Mg<sub>6</sub>GaSn<sub>5</sub> [P2/m, no. 10] was studied in r2SCAN, where its (ρλ)_max (worst transport axis) equals 11.1 ×10⁻¹⁶ Ω m².

C<sub>8</sub>H<sub>5</sub>ClIN<sub>3</sub> [Pna2<sub>1</sub>, no. 33] was studied in r2SCAN+rVV10, where its size of the Cl NMR quadrupolar coupling C<sub>Q</sub> equals 69.1 MHz and its highest-frequency Cl NQR line equals 34.6 MHz.

Y<sub>2</sub>Zn<sub>2</sub>Sn [P4/mbm, no. 127] was studied in r2SCAN, where its average imaginary part of the interband relative permittivity (800–2500 nm) equals 29.

HfFeIrIn [F-43m, no. 216] was studied in r2SCAN, where its average Bader volume of Hf equals 13.1 Å3, its average Bader volume of Fe equals 14.0 Å3, its average Bader volume of Ir equals 23.0 Å3 and its average Bader volume of In equals 16.1 Å3.

Within r2SCAN, NbMo<sub>2</sub>Ge<sub>6</sub> [C222, no. 21] is found to have a B<sub>0</sub> of 168 GPa.

Within r2SCAN+rVV10, C13H8Cu2N3O4 [Cc] is found to have an electron DOS mass m<sub>de</sub> of 14 mₑ, a conduction-band effective DOS at 300 K of 1.2e+21 cm^-3, a ΔE to next CB (same spin) of 0.62 eV, a m<sub>h</sub>* of 7.1 mₑ, a m<sub>dh</sub>* of 8.7 mₑ and an effective density of states in the valence band at 300 K of 6.4e+20 cm^-3.

NaSF<sub>5</sub> [Pnma, no. 62] was studied in r2SCAN, where its atomic volume equals 14 A^3/atom.

Within r2SCAN, LaNi<sub>2</sub>Si<sub>2</sub>N [I4/mmm, no. 139] (remark: metallic, and in good metals electrons carry most of the heat) is found to have a B/G ratio of 2.32, a speed of longitudinal sound waves of 6.26 km s⁻¹, a transverse sound velocity of 3.27 km s⁻¹, an average speed of sound of 3.66 km s⁻¹, a Debye temperature of 448 K and a minimum phonon thermal conductivity of 1.2 W m⁻¹ K⁻¹.

TaPd<sub>2</sub>Zn [P4/mmm, no. 123] was studied in r2SCAN, where its (ρλ)_max (worst transport axis) equals 11.3 ×10⁻¹⁶ Ω m².

Fe6Rh5Pt [P2/m] was studied in r2SCAN, where its magnetisation μ<sub>0M</sub> equals 1.84 T and its electron spin polarisation at ε<sub>F</sub> equals -72 %.

YPd<sub>14</sub>Au [P4/mmm, no. 123] was studied in r2SCAN, where its calculated band gap including spin-orbit coupling equals 0.00 eV.

CrHf<sub>3</sub>S<sub>6</sub> [R-3, no. 148] was studied in r2SCAN, where its Cr 3d PDOS at E<sub>F</sub> (states/eV/Cr atom) equals 0.31, its Hf 5d PDOS at E<sub>F</sub> (states/eV/Hf atom) equals 0.55 and its S 3p PDOS at E<sub>F</sub> (states/eV/S atom) equals 0.079.

Within r2SCAN+rVV10, Rb4Ce3InS8 [R-3m] is found to have a net magnetization of 0.2 μ_B/atom.

Mg<sub>6</sub>Au<sub>5</sub> [Immm, no. 71] was studied in r2SCAN, where its minimum Mg–Au interatomic distance equals 2.77 Å.

Within r2SCAN, Sr<sub>2</sub>Rh<sub>4</sub>PdSn<sub>3</sub> [P-4m2, no. 115] is found to have a heat of formation of -0.6 eV atom⁻¹.

Gd3(BO3)S3 [P-1] was studied in r2SCAN, where its C44 equals 47.1 GPa, its C55 equals 54.4 GPa, its C66 equals 46.5 GPa, its C14 equals -3.2 GPa, its C15 equals 9.2 GPa and its C16 equals 2.4 GPa.

Sr<sub>2</sub>PdRhO<sub>6</sub> [C2/m, no. 12] was studied in r2SCAN, where its electric field gradient V<sub>zz</sub> at Sr equals -7.40 ×10²¹ V/m², its Sr quadrupolar asymmetry parameter η<sub>Q</sub> equals 0.59, its size of the Sr NMR quadrupolar coupling C<sub>Q</sub> equals 54.6 MHz, its highest-frequency Sr NQR line equals 8.84 MHz, its electric field gradient V<sub>zz</sub> at Rh equals -7.48 ×10²¹ V/m² and its Rh quadrupolar asymmetry parameter η<sub>Q</sub> equals 0.07.

Within r2SCAN+rVV10, GaCr3VTe8 [R3m] is found to have a Ga atomic magnetic moment μ(Ga) of 0.04 μ_B, a Cr atomic magnetic moment μ(Cr) of 3.07 μ_B and a V atomic magnetic moment μ(V) of 1.98 μ_B.

MnGeO [P1] was studied in r2SCAN, where its minimum Mn–O interatomic distance equals 1.88 Å, its minimum Ge–O interatomic distance equals 1.93 Å and its minimum Mn–Ge interatomic distance equals 2.60 Å.

Within r2SCAN+rVV10 shifted to the HSE06 gap, Na<sub>10</sub>Se<sub>4</sub>S [I4/m, no. 87] is found to have an optical absorption edge at 1 μm⁻¹ (direct transitions only) of 3.14 eV, a calculated onset energy in excess of the band gap E<sub>g</sub> of 0.01 eV, an optical absorption edge at 10 μm⁻¹ (direct transitions only) of 3.93 eV, a direct contribution to the absorption coefficient at 589 nm of 0.00 per μm and a η<sub>max</sub> of an ideal 0.5 μm thick solar cell (direct transitions only) of 3.1 %.

C<sub>3</sub>H<sub>4</sub>ON<sub>2</sub>S [P-1, no. 2] was studied in r2SCAN+rVV10, where its heat of formation equals -0.3 eV atom⁻¹.

LaMgAuGe<sub>2</sub> [I-4m2, no. 119] was studied in r2SCAN, where its average Bader volume of La equals 23.2 Å3, its average Bader volume of Mg equals 6.2 Å3, its average Bader volume of Au equals 27.2 Å3 and its average Bader volume of Ge equals 24.7 Å3.

Sr<sub>2</sub>CaAs<sub>2</sub> [P-3m1, no. 164] was studied in r2SCAN + SOC, where its spin splitting ΔE<sub>VB</sub> equals 0.00 meV, its spin-splitting coefficient α<sub>VB</sub> equals 0.00 eV Å, its conduction band spin-splitting energy equals 0.00 meV and its SOC-induced spin-splitting parameter α (conduction band) equals 0.00 eV Å.

Within r2SCAN, Sr<sub>4</sub>InP [P4/mmm, no. 123] is found to have an ε<sub>2</sub>^inter(0.5 eV) of 4.5, an ε<sub>2</sub>^inter(0.75 eV) of 7.4, an ε<sub>2</sub>^inter(1 eV) of 7.9, an ε<sub>2</sub>^inter(1.25 eV) of 8.0, an ε<sub>2</sub>^inter(1.5 eV) of 8.7 and an ε<sub>2</sub>^inter(2 eV) of 5.8.

LiPuO3 [Pnma] was studied in r2SCAN, where its atomic volume equals 13 A^3/atom.

W<sub>2</sub>MoTe<sub>2</sub>Se<sub>4</sub> [P3m1, no. 156] was studied in HSE06, where its calculated lowest direct bandgap equals 0.81 eV, its calculated band gap including spin-orbit coupling equals 0.49 eV and its calculated min. direct gap (incl. SOC) equals 0.49 eV.

Within r2SCAN, K2MgHfS4 [P2/m] is found to have an effective electron mass in the b direction of 0.26 mₑ, an electron effective mass along [101] of 1.0 mₑ and an effective mass of electrons at an angle of 9° to [10−1] of 14 mₑ.

Within r2SCAN, TiPd<sub>6</sub>Au [P4/mmm, no. 123] is found to have a C11 of 269 GPa, a C12 of 111 GPa, a C13 of 169 GPa, a C33 of 229 GPa, a C44 of 93.5 GPa and a C66 of 33.5 GPa.

Ac<sub>2</sub>FeCrO<sub>6</sub> [P4/mmm, no. 123] was studied in r2SCAN+U, where its absolute local spin moment on Fe including SOC equals 3.92 μ_B and its absolute local spin moment on Cr including SOC equals 2.36 μ_B.

ScTi<sub>2</sub>O<sub>5</sub> [Cc, no. 9] was studied in r2SCAN+U, where its C44 equals 89.7 GPa, its C55 equals 81.3 GPa, its C66 equals 93.2 GPa, its C15 equals 27.0 GPa, its C25 equals 10.6 GPa and its C35 equals -11.1 GPa.

Within r2SCAN, NiRhPtGa [I-4m2] is found to have a minimum Ni–Pt interatomic distance of 2.61 Å, a minimum Ni–Rh interatomic distance of 2.61 Å and a minimum Rh–Ga interatomic distance of 2.61 Å.

LaBiOSe<sub>2</sub> [P4/nmm, no. 129] was studied in r2SCAN+rVV10, where its average Bader volume of La equals 19.9 Å3, its average Bader volume of Bi equals 24.5 Å3, its average Bader volume of O equals 13.1 Å3 and its average Bader volume of Se equals 33.4 Å3.